CsCl-type OsAl
functional: EV93
density of states N(E) averaged over approximately E_F ± 0.2 eV: 0.641 states/eV per atom
mean carrier speed at the Fermi energy: 7.004 10⁵ m/s

Na2LiRhH6 [Fm-3m, No. 225]
functional: mBEEF
mean atomic volume: 9.4 Å3/atom

Mg2Zr2Zn, film, in (001) orientation,, ~10 Å thick, indexed on the ordered crystal's axes, outermost Mg replaced by Hg
functional: vdW-DF2
density of states N(E) averaged over approximately E_F ± 0.2 eV: 0.924 states/eV per atom

NbGe(001) surface [P213, No. 198], 10.2 Å thick
functional: HSE06
remark: doubtful: it includes the strain energy of another functional's geometry
E_surf: 1.88 J m⁻²

Sb2AsS2 [C2/m, No. 12], Be atom occupying an As lattice site (BeAs), 1-in-6 replacement
functional: PET-MAD-S 1.6+D3(BJ) (machine-learned potential)
substitution energy: 1.27 eV

Pt7Ga2Sn(100) surface [I4/mmm, No. 139], 8.1 Å thick
functional: LDA (VWN)
remark: doubtful: it includes the strain energy of another functional's geometry
E_surf: 1.93 J m⁻²

Cd2HgZn2Te5 [Cm, No. 8], neutral vacancy on the Zn sublattice (VZn) (site 1 of 2), simulation box of 30 atoms
functional: HSE06
calculated E_LUMO − E_HOMO: 0.000 eV

CsAuSe3 [C2/c], (001) surface, 10.6 Å film
functional: HISS+SOC
calculated E_g^dir: 2.735 eV

Ba3Zn2Sn2 [C2/m, No. 12], neutral vacancy on the Zn sublattice (VZn), 28-atom host supercell, chemical potentials taken from the elemental phases
functional: r²SCAN
formation energy E_f: 0.41 eV

Ca3MgO4 [P4/mmm], neutral Ca vacancy (site 2 of 2), 32-atom cell, from the pure elements
functional: MACE-MPA-0 (machine-learned potential)
formation energy E_f: 7.35 eV

CsAgF3 [I4/mcm], O substituting for F (5-fold site), 16.7% O
functional: r²SCAN
density of states N(E) averaged over approximately E_F ± 0.4 eV: 0.613 states/eV per atom

LaSnO [P4/nmm, No. 129]
functional: SevenNet-0 (machine-learned potential)
Voigt–Reuss–Hill shear modulus: 13.35 GPa
modulus of elasticity (Hill average): 37.00 GPa
elastic tensor component C11: 85.72 GPa
elastic tensor component C12: 41.72 GPa
elastic tensor component C13: 38.15 GPa
elastic tensor component C33: 79.57 GPa

YSc2Hf3Ir6 [Immm, No. 71]
functional: r²SCAN
B_0: 190 GPa

V2IrC [P63/mmc]
functional: LDA
density of states N(E) averaged over approximately E_F ± 0.4 eV: 0.634 states/eV per atom

Ti6C3O2 [C2/m], (110) surface, 4.3 Å film
functional: AM05
calculated E_gap: 0.00 eV

SrPbZn2O2S2 [P3m1, No. 156], 2D sheet, 1L
functional: TASK
remark: doubtful
ionisation energy: 7.28 eV

Na2Tl3Br5, film, in (100) orientation,, ~13 Å thick, indexed on the ordered crystal's axes, outermost Tl replaced by Cs
functional: LDA
CBM depth below vacuum: 1.95 eV

SnSi4Ge4C [Cm, No. 8]
functional: MACE-MPA-0 (machine-learned potential)
B_0: 69 GPa

YCu6O8 [Fm-3m, No. 225], B atom occupying an O lattice site (BO), 1-in-32 replacement
functional: r²SCAN+D3(BJ)
density of states N(E) averaged over approximately E_F ± 0.4 eV: 0.468 states/eV per atom

TaNb4Mn5 [P4/mmm, No. 123]
functional: PET-OMat-S (machine-learned potential)
min. optical phonon freq. at Γ (imag. as negative): 55.00 1/cm

In4AlP2Sb3 [C2, No. 5]
functional: PBEsol
remark: doubtful: the gap is so narrow that the bands may be inverted
hole effective mass m_h* harmonically averaged over directions: 0.052 mₑ

orthorhombic zinc tin nitride(100) surface [Pna21, No. 33], 8.8 Å thick
functional: HSE12s
ionisation energy: 5.62 eV

BaPbCl4(101) surface [P4/mmm, No. 123], 4.1 Å thick
functional: PBEsol
E_surf: 0.20 J m⁻²

Mg3Y3AgCuZn [P-6], neutral Y vacancy, 27-atom cell
functional: r²SCAN
mean radial displacement of the defect's first coordination shell (positive outward): -0.043 Å
largest displacement of a host atom: 0.275 Å